Calculated properties

Task: estimate the PBEsol with the coupling to phonons result for Nb₄BAs₃ [R3m].
Answer: electronic specific heat coefficient γ 8.11 mJ/(mol K²)

Q: What does PBEsol with the coupling to phonons give for lanthanum palladium germanide (LaPdGe) [I4₁md]?
A: The electronic specific heat coefficient γ is 7.16 mJ/(mol K²).

Q: What does PBEsol with the coupling to phonons give for PdSeS [P2₁3]?
A: The electronic specific heat coefficient γ is 10.12 mJ/(mol K²).

Q: What does PBEsol with the coupling to phonons give for SrAlSn intermetallic [P6₃mc]?
A: The electronic specific heat coefficient γ is 4.22 mJ/(mol K²).

Task: estimate the PBEsol with the coupling to phonons result for NaRa intermetallic [Pm-3m].
Answer: electronic specific heat coefficient γ 6.50 mJ/(mol K²)

Task: estimate the PBEsol with the coupling to phonons result for L12 NbRu₃ [Pm-3m].
Answer: electronic specific heat coefficient γ 17.20 mJ/(mol K²)

Q: What does PBEsol with the coupling to phonons give for strontium nickel aluminum silicide (SrNiAl₂Si) [I4mm]?
A: The electronic specific heat coefficient γ is 6.34 mJ/(mol K²).

Task: estimate the PBEsol with the coupling to phonons result for yttrium rhodium silicide (YRh₆Si₄) [P-6m2].
Answer: electronic specific heat coefficient γ 11.05 mJ/(mol K²)